Calculated properties

## freestanding (100)-oriented tetragonal HfO2 (P42/nmc) thin film with a thickness of 8 cation layers, Miller indices referred to a 3.6 × 3.6 × 5.2 Å cell, 1 H2O adsorbed per 37 Å² surface cell on each side
r2SCAN+rVV10 results
remark: not checked against measurements; it may have no barrier to the lower form; sensitive to the arrangement of H; only metastable
effective coordination number in cation layer 7 (counted from the face with the higher vacuum level): 7.0
effective coordination number in cation layer 8 (counted from the face with the higher vacuum level): 5.9

## free-standing (100) slab of antipolar orthorhombic (Pbca) Hf0.5Zr0.5O2 with 7 cation layers, hkl relative to a 10.0 Å × 5.2 Å × 5.1 Å cell, alternating Hf and Zr cation planes, unpassivated
r2SCAN+rVV10 results
remark: not checked against measurements
effective coordination number in cation layer 7 (counted from the face with the higher vacuum level): 5.4

## freestanding (011)-oriented ZrO2 thin film 8 cation layers thick, cut from the ferroelectric orthorhombic Pca2_1 phase, polar axis ∥ c, biaxial strain ε = +1.5%, uncapped, P+ and P− faces as in the as-cut film
r2SCAN+rVV10 results
remark: not checked against measurements; the film left that phase as it relaxed, and what it became depends on the search
effective coordination number in cation layer 7 (counted from the polarization's positive face): 6.3
effective coordination number in cation layer 8 (counted from the polarization's positive face): 5.5